Simulation summary

Within rev-vdW-DF2, the band of the C-C stretch of CH3 bonded to C (mixed with the N-C stretch of CH3 bonded to N; one mode per cell) at the reacting site after the step N-Hf(NH2)(NEtMe)2* + NH3 → N-Hf(NH2)2(NEtMe)* + HNEtMe (earlier: Hf(NEtMe)4 binds at N-H and loses NEtMe as HNEtMe, then NH3 replaces the grafted group's NEtMe with NH2, releasing HNEtMe) on β-Si3N4(0001) with 6.0 NH2 and 6.0 NH per nm² (1.5 nm² cell) (remark: not checked against measurements; the product may have lower forms) is found to have an infrared intensity (per cell, field normal to the surface) of 8.5 km/mol.